First-principles data

| crystal | symmetry | system | theory | surface energy [J/m²] |
|---|---|---|---|---|
| Ir₂AuZn₃ | Cmmm | (1 1 0)-oriented surface, top layer half a layer of Au, then Zn | r2SCAN | 1.77 |
| MoCoB | Pnma | (0 0 1)-oriented surface, top layer Co, then B | r2SCAN | 3.69 |
| Ta₅S₈ | P6₃/mmc | (0001)-oriented surface, top layer half a layer of Ta, then 4 S | r2SCAN | 1.00 |
| Ni₈Pd | I4/mmm | (1 0 0)-oriented surface, top layer 3 Ni, then Ni₂Pd | r2SCAN | 2.39 |
| TaRu | P4/mmm | (1 0 0)-oriented surface, top layer half a layer of Ru, then Ta | r2SCAN | 2.72 |
| LiGaSiO₄ | Pna2₁ | (0 1 0)-oriented surface, top layer Li (out of LiGa), then O, SiO₂, O, Ga (out of LiGa) and LiGa | r2SCAN | 1.13 |
| Ba₂TaN₃ | C2/c | (0 1 0)-oriented surface, top layer 2 Ba, then 2 N, 2 Ba and 2 N | r2SCAN | 0.53 |
| BaIr₂O₆ | P3̄1m | (101̄1)-oriented surface, top layer 2 O, then Ir | r2SCAN | 0.79 |
| caesium iodate | R3m | (112̄0)-oriented surface, top layer O, then CsIO | r2SCAN | 0.25 |
| In2TiO5 | Pnma | (100) surface, ending in O over In, O, O and InTi | r2SCAN | 1.11 |
| C₆H₁₆Ag₂Cl₄N₂ | P2₁/c | (1 0 2̄)-oriented surface, top layer 2 H (out of 3 H), then C, H (out of 3 H) and Cl | r²SCAN+rVV10 | 0.22 |
| Ti₂WO₆ | P3̄1m | (101̄1)-oriented surface, top layer O, then O and Ti | r2SCAN | 1.16 |
| cubic Laves phase YCo₂ | - | (1 0 0)-oriented surface, top layer half a layer of Y, then 2 Co | r2SCAN | 1.55 |
| Gd₂Re₃B₆ | C2/c | (1 1 1̄)-oriented surface, top layer B, then Gd | r2SCAN | 2.07 |
| orthorhombic nickel monosilicide | Pnma | (1 0 0)-oriented surface, top layer Si, then 2 Ni | r2SCAN | 2.35 |
| Ta₅Sb₄ | I4/m | (1 0 0)-oriented surface, top layer Sb, then Ta | r2SCAN | 1.10 |
| NiScON | P4/mmm | (1 1 0)-oriented surface, top layer NiScON, then NiScON | r2SCAN | 1.16 |
| Eu₃Ag₂ | P4/mbm | (1 0 0)-oriented surface, top layer half a layer of Eu, then Ag | r2SCAN | 0.68 |
| CaLaMg | P4/nmm | (1 0 0)-oriented surface, top layer half a layer of CaLaMg, then CaLaMg | r2SCAN | 0.74 |
| CrSiF₆ | P1̄ | (0 1 0)-oriented surface, top layer F, then 2 F | r²SCAN+U | 0.20 |
| BaPdSi | P2₁3 | (1 0 0)-oriented surface, top layer Si, then Ba | r2SCAN | 1.01 |
| K2Ca(SO4)2·H2O | P21/m | (010) surface, ending in K over 2 O | r2SCAN | 0.33 |
| Ba₅TeSe₄ | Immm | (1 0 5)-oriented surface, top layer Ba₅TeSe₄, then Ba₅TeSe₄ | r²SCAN+rVV10 | 0.42 |
| Sb₃Se₄ | C2/m | (2 0 1̄)-oriented surface, top layer Se, then Sb, Se and Sb | r²SCAN+rVV10 | 0.27 |
| K3H5P4O14 | C2/c | (110) surface, ending in H (out of KHPO2) over half a plane of O, HPO, K, O, O, O, half a plane of O, HPO, KPO2 (out of KHPO2) and O | r2SCAN | 0.25 |
| GdFeO3-type barium zirconium trisulfide | - | (1 0 0)-oriented surface, top layer 2 S, then Ba | r²SCAN+rVV10 | 0.75 |
| CaFe2Si2 | I4/mmm | (103) surface, ending in Fe over Si | r2SCAN | 1.33 |
| NdFeSi | P4/nmm | (001) surface, ending in Nd over Si | r2SCAN | 0.61 |
| PdSn3 | Cmce | (110) surface, ending in 2 Sn over Pd | r2SCAN | 0.57 |
| ThCr2Si2-type SrCo₂Si₂ | I4/mmm | (1 0 3)-oriented surface, top layer Co, then Si | r2SCAN | 1.36 |
| Bi₂MnS₄ | C2/m | (3 1 2̄)-oriented surface, top layer S, then Bi, S and BiS₂ | r2SCAN | 0.33 |
| LaRhS₃ | Pnma | (0 0 1)-oriented surface, top layer S, then La | r2SCAN | 0.89 |